Calculated properties

Within PET-OMAD-S (machine-learned potential), a 2D sheet of Ta3BrCl7 (remark: doubtful: the cell and its end members may not have kept one structure) is found to have an energy of mixing from Ta3Br8 and Ta3Cl8 as such sheets of -0.175 meV/atom.